1. hexagonal Laves phase MoBe2, r2SCAN structure: PBEsol + Boltzmann transport with a constant mean free path (remark: the same calculation in r2SCAN missed its lab check; the mean Hall coefficient's sign depends on the scattering that is assumed) weak-field ordinary Hall coefficient at 295 K with the magnetic field along the a axis 0.567 ×10⁻¹⁰ m³/C, ordinary Hall coefficient R_0 in the low-field limit (T = 295 K, H ∥ c, negative for electrons) 3.85 ×10⁻¹⁰ m³/C, ordinary ⟨R_H⟩ (295 K, B → 0, orientation average) 1.66 ×10⁻¹⁰ m³/C
2. SrPdAs [#194], r2SCAN structure: HSE06 + Boltzmann transport with a constant mean free path (remark: the same calculation in r2SCAN missed its lab check; so anisotropic that a polycrystal's value can lie far from the mean; numerically unsure, as it hardly conducts in one direction) weak-field ordinary Hall coefficient at 295 K with the magnetic field along the a axis 7.19 ×10⁻¹⁰ m³/C, ordinary Hall coefficient R_0 in the low-field limit (T = 295 K, H ∥ c, negative for electrons) 4.41 ×10⁻¹⁰ m³/C, ordinary ⟨R_H⟩ (295 K, B → 0, orientation average) 6.26 ×10⁻¹⁰ m³/C
3. alpha-ZrSi, r2SCAN structure, axes b < c < a: LAK + Boltzmann transport with a constant mean free path (remark: the same calculation in r2SCAN missed its lab check; a component's sign depends on the scattering that is assumed) weak-field ordinary Hall coefficient at 295 K with the magnetic field along the a axis -6.42 ×10⁻¹⁰ m³/C, initial slope dρ_H/dB of the ordinary Hall resistivity for B ∥ b at 295 K (negative if electron-like) -22.3 ×10⁻¹⁰ m³/C, ordinary Hall coefficient R_0 in the low-field limit (T = 295 K, H ∥ c, negative for electrons) 0.335 ×10⁻¹⁰ m³/C, ordinary ⟨R_H⟩ (295 K, B → 0, orientation average) -9.48 ×10⁻¹⁰ m³/C
4. ScOs2 [#194], r2SCAN structure: r2SCAN + Boltzmann transport with a constant mean free path (remark: this method missed its lab check; a component's sign depends on the scattering that is assumed; so anisotropic that a polycrystal's value can lie far from the mean) weak-field ordinary Hall coefficient at 295 K with the magnetic field along the a axis 1.34 ×10⁻¹⁰ m³/C, ordinary Hall coefficient R_0 in the low-field limit (T = 295 K, H ∥ c, negative for electrons) 0.735 ×10⁻¹⁰ m³/C, ordinary ⟨R_H⟩ (295 K, B → 0, orientation average) 1.14 ×10⁻¹⁰ m³/C
5. TaNiTe2 [#53], r2SCAN structure, axes c < b < a: PBEsol + Boltzmann transport with a constant mean free path (remark: the same calculation in r2SCAN missed its lab check; without dispersion, so weakly bound layers or chains may lie too far apart; so anisotropic that a polycrystal's value can lie far from the mean) weak-field ordinary Hall coefficient at 295 K with the magnetic field along the a axis -7.15 ×10⁻¹⁰ m³/C, initial slope dρ_H/dB of the ordinary Hall resistivity for B ∥ b at 295 K (negative if electron-like) 8.58 ×10⁻¹⁰ m³/C, ordinary Hall coefficient R_0 in the low-field limit (T = 295 K, H ∥ c, negative for electrons) -8.49 ×10⁻¹⁰ m³/C, ordinary ⟨R_H⟩ (295 K, B → 0, orientation average) -2.35 ×10⁻¹⁰ m³/C
6. Heusler ScPd2Sn [Fm-3m]: r2SCAN + Boltzmann transport with electron-phonon scattering (remark: this method missed its lab check on Hall coefficients for a constant mean free path) ordinary low-field Hall coefficient R_H at 295 K (negative for electrons) 8.73 ×10⁻¹⁰ m³/C, phonon-limited μ_H(295 K) 19 cm² V⁻¹ s⁻¹
7. pyrite-type CuS2, r2SCAN structure: r2SCAN + Boltzmann transport with a constant mean free path (remark: this method missed its lab check) ordinary low-field Hall coefficient R_H at 295 K (negative for electrons) 1.95 ×10⁻¹⁰ m³/C
8. ZrCuGe [#62], r2SCAN structure, axes b < a < c: r2SCAN with spin–orbit coupling + Boltzmann transport with a constant mean free path (remark: the same calculation in r2SCAN missed its lab check) weak-field ordinary Hall coefficient at 295 K with the magnetic field along the a axis 3.49 ×10⁻¹⁰ m³/C, initial slope dρ_H/dB of the ordinary Hall resistivity for B ∥ b at 295 K (negative if electron-like) 3.46 ×10⁻¹⁰ m³/C, ordinary Hall coefficient R_0 in the low-field limit (T = 295 K, H ∥ c, negative for electrons) 1.01 ×10⁻¹⁰ m³/C, ordinary ⟨R_H⟩ (295 K, B → 0, orientation average) 2.65 ×10⁻¹⁰ m³/C
9. LaMg2Pd [#63], r2SCAN structure, axes a < c < b: PBEsol + Boltzmann transport with a constant relaxation time (remark: the same calculation in r2SCAN missed its lab check on Hall coefficients for a constant mean free path; the mean Hall coefficient's sign depends on the scattering that is assumed; so anisotropic that a polycrystal's value can lie far from the mean) weak-field ordinary Hall coefficient at 295 K with the magnetic field along the a axis 6.44 ×10⁻¹⁰ m³/C, initial slope dρ_H/dB of the ordinary Hall resistivity for B ∥ b at 295 K (negative if electron-like) -3.51 ×10⁻¹⁰ m³/C, ordinary Hall coefficient R_0 in the low-field limit (T = 295 K, H ∥ c, negative for electrons) -9.12 ×10⁻¹⁰ m³/C, ordinary ⟨R_H⟩ (295 K, B → 0, orientation average) -2.06 ×10⁻¹⁰ m³/C
10. YAg2 [I4/mmm]: r2SCAN + Boltzmann transport with electron-phonon scattering (remark: this method missed its lab check on Hall coefficients for a constant mean free path) weak-field ordinary Hall coefficient at 295 K with the magnetic field along the a axis -2.89 ×10⁻¹⁰ m³/C, ordinary Hall coefficient R_0 in the low-field limit (T = 295 K, H ∥ c, negative for electrons) 1.67 ×10⁻¹⁰ m³/C, ordinary ⟨R_H⟩ (295 K, B → 0, orientation average) -1.37 ×10⁻¹⁰ m³/C, μ_Hall (295 K, e-ph scattering only, from direction-averaged quantities) 12 cm² V⁻¹ s⁻¹
11. ZrRe2 [P63/mmc], r2SCAN structure: LAK + Boltzmann transport with a constant relaxation time (remark: the same calculation in r2SCAN missed its lab check on Hall coefficients for a constant mean free path) weak-field ordinary Hall coefficient at 295 K with the magnetic field along the a axis -1.01 ×10⁻¹⁰ m³/C, ordinary Hall coefficient R_0 in the low-field limit (T = 295 K, H ∥ c, negative for electrons) 3.98 ×10⁻¹⁰ m³/C, ordinary ⟨R_H⟩ (295 K, B → 0, orientation average) 0.653 ×10⁻¹⁰ m³/C
12. TiRe [#221], r2SCAN structure: LAK + Boltzmann transport with a constant mean free path (remark: the same calculation in r2SCAN missed its lab check) ordinary low-field Hall coefficient R_H at 295 K (negative for electrons) 1.75 ×10⁻¹⁰ m³/C
13. L21 CuAuZn2, r2SCAN structure: r2SCAN with spin–orbit coupling + Boltzmann transport with a constant relaxation time (remark: the same calculation in r2SCAN missed its lab check on Hall coefficients for a constant mean free path; the lattice has imaginary phonons at 295 K in one or more functionals) ordinary low-field Hall coefficient R_H at 295 K (negative for electrons) 0.373 ×10⁻¹⁰ m³/C
14. MAX-phase Ti2GaC, r2SCAN structure: HSE06 + Boltzmann transport with a constant relaxation time (remark: the same calculation in r2SCAN missed its lab check on Hall coefficients for a constant mean free path; the mean Hall coefficient's sign depends on the scattering that is assumed; so anisotropic that a polycrystal's value can lie far from the mean) weak-field ordinary Hall coefficient at 295 K with the magnetic field along the a axis -4.58 ×10⁻¹⁰ m³/C, ordinary Hall coefficient R_0 in the low-field limit (T = 295 K, H ∥ c, negative for electrons) 0.905 ×10⁻¹⁰ m³/C, ordinary ⟨R_H⟩ (295 K, B → 0, orientation average) -2.75 ×10⁻¹⁰ m³/C
15. LaRuSi [#129], r2SCAN structure: LAK + Boltzmann transport with a constant mean free path (remark: the same calculation in r2SCAN missed its lab check; a component's sign depends on the scattering that is assumed) weak-field ordinary Hall coefficient at 295 K with the magnetic field along the a axis 0.395 ×10⁻¹⁰ m³/C, ordinary Hall coefficient R_0 in the low-field limit (T = 295 K, H ∥ c, negative for electrons) 2.57 ×10⁻¹⁰ m³/C, ordinary ⟨R_H⟩ (295 K, B → 0, orientation average) 1.12 ×10⁻¹⁰ m³/C
16. CaSn [Cmcm], axes c < a < b: r2SCAN + Boltzmann transport with electron-phonon scattering (remark: this method missed its lab check on Hall coefficients for a constant mean free path) weak-field ordinary Hall coefficient at 295 K with the magnetic field along the a axis -11.5 ×10⁻¹⁰ m³/C, initial slope dρ_H/dB of the ordinary Hall resistivity for B ∥ b at 295 K (negative if electron-like) 8.89 ×10⁻¹⁰ m³/C, ordinary Hall coefficient R_0 in the low-field limit (T = 295 K, H ∥ c, negative for electrons) -0.401 ×10⁻¹⁰ m³/C, ordinary ⟨R_H⟩ (295 K, B → 0, orientation average) -0.995 ×10⁻¹⁰ m³/C